DFT results

crystal	symmetry	case	functional	remark	result	observed
ScGa2AlO6	R3	-	TPSS	-	enthalpy of mixing ΔH<sub>mix</sub> from the R3 end members Ga<sub>3</sub>AlO<sub>6</sub> and Sc<sub>3</sub>AlO<sub>6</sub> 14.44 meV per atom	-
CaCdS<sub>2</sub>O<sub>8</sub>(010) slab	Amm2, #38	thickness t = 6.9 Å	PBEsol	-	VBM depth below vacuum 7.61 eV	-
In<sub>2</sub>GaSc<sub>3</sub>N<sub>6</sub>	P31m, #157	-	LDA	-	theoretical band gap 1.47 eV	-
YScAl4N6	Cm	-	LDA	doubtful: it includes the strain energy of another functional's geometry	enthalpy of mixing ΔH<sub>mix</sub> from the C2/m end members YSc<sub>5</sub>N<sub>6</sub> and YAl<sub>5</sub>N<sub>6</sub> 66.16 meV per atom	-
HfZrTi<sub>2</sub>N<sub>4</sub>	Pmmm, #47	Vac<sub>Hf</sub><sup>×</sup> defect, 32-atom cell, μ<sub>i</sub> = μ<sub>i</sub>(pure element)	PET-MAD-S 1.6 (machine-learned potential)	-	formation enthalpy 3.38 eV	-
Ga<sub>2</sub>AlSb<sub>3</sub>(010) slab	Imm2, #44	thickness t = 6.5 Å	PBE+D3	doubtful: it includes the strain energy of another functional's geometry	surface energy σ 0.63 J/m^2	-
rock-salt calcium selenide	-	-	SevenNet-l3i5 (machine-learned potential)	-	heat of formation -2.02 eV atom⁻¹	formation enthalpy -88 kcal/mol, or -1.91 eV/atom (298 K)
Mo<sub>3</sub>Ru	Fm-3m, #225	-	RPBE	-	average DOS within approximately ±0.4 eV of the Fermi level 1.371 states/eV per atom	-
Sn<sub>2</sub>S<sub>3</sub>Se	Cm, #8	atomically thin sheet, 2L	LDA	doubtful	VBM depth below vacuum 6.28 eV	-
ZnGaPS(11-20) slab	R3m, #160	thickness t = 3.8 Å	PBE	doubtful: it includes the strain energy of another functional's geometry	surface energy σ 0.45 J/m^2	-
Ba<sub>2</sub>SnTiO<sub>6</sub>	Amm2, #38	Ti<sub>Ba</sub><sup>×</sup> defect, 30 atoms/cell	AM05	doubtful: the moment doesn't fit the electron count, so bands are partly filled on this k-mesh	total magnetization of the cell 1.387 Bohr magnetons; largest single-site spin moment (m<sub>max</sub>) 0.847 Bohr magnetons	-
WMo<sub>3</sub>	Cmmm, #65	-	PET-MAD-S 1.6 (machine-learned potential)	-	heat of formation 0.00 eV atom⁻¹	-
Bi<sub>2</sub>PCl<sub>2</sub>I	Pmn2<sub>1</sub>, #31	atomically thin sheet, 2L	HSE06	-	theoretical E<sub>g</sub>^dir 1.679 eV	-
K<sub>2</sub>Bi<sub>3</sub>Pb	R-3m, #166	-	r2SCAN	-	density ρ 7.021 g/cc; avg. NN distance r<sub>NN</sub> 3.528 Å; a-axis lattice constant 6.797 Å; lattice constant c 16.18 Å; mean bond length at the Bi site for 6-fold coordination 3.377 Å; mean bond length at the Pb site for 6-fold coordination 3.335 Å	-
WMo<sub>2</sub>Si<sub>6</sub>(001) slab	C222, #21	thickness t = 6.5 Å	LDA	-	theoretical band gap 0.00 eV	-
dibarium nitride(11-20) slab	R-3m, #166	thickness t = 3.9 Å	PBEsol	-	surface energy σ 0.22 J/m^2	-
Bi<sub>4</sub>InSbTe<sub>9</sub>	Cm, #8	atomically thin sheet, 2L	PBE+D3(BJ)	-	theoretical E<sub>g</sub>^dir 0.544 eV	-
LiCuIn2Te4	I-4	neutral Li vacancy, under +2% of biaxial strain in the (001) plane, 32-atom cell	PBEsol	-	theoretical max. energy gap near E<sub>F</sub> 0.537 eV; theoretical electronic gap between occupied and empty levels 0.000 eV	-
Zn4TeSe3	P-43m	S substituting for Te, 1 in 4	PBE0@PBE	-	theoretical max. energy gap near E<sub>F</sub> 2.809 eV; theoretical electronic gap between occupied and empty levels 2.809 eV	-
GaAl<sub>3</sub>	P2<sub>1</sub>/m, #11	-	PET-OMat-S (machine-learned potential)	-	V/N 16.9 Å^3/atom	-
IrCoGeSi	P2<sub>1</sub>, #4	Vac<sub>Si</sub><sup>×</sup> defect, 32-atom cell, μ<sub>i</sub> = μ<sub>i</sub>(pure element)	MACE-MPA-0 (machine-learned potential)	-	formation enthalpy 1.36 eV	-
Ge<sub>3</sub>C	R3m, #160	Vac<sub>C</sub><sup>×</sup> defect, 28 atoms/cell	AM05	-	average DOS within approximately ±0.4 eV of the Fermi level 0.185 states/eV per atom	-
HgZnBiBr(11-20) slab	P3m1, #156	thickness t = 4.7 Å	PBEsol	-	conduction band minimum below the vacuum level 3.66 eV	-
In2GaAs2Sb	P3m1	(11-20) surface, 8.6 Å film	PBEsol	-	surface energy σ 0.42 J/m^2	-